Calculations on cubic Zr4ON3 [Pm-3m, no. 221] (element: N, hole: whole) with r²SCAN yield a distance of the first peak above the first inflection of 2.5 eV.